optB88-vdW//rev-vdW-DF2 run on CH3CH(CH3)O(ads) on Ti5Si3(0001) with Si/Ti termination (remark: the same calculation in rev-vdW-DF2 missed its lab check; the program warned about an electronic state) finished: energy of formation from CH4(g), H2O(g) and H2(g) = -0.81 eV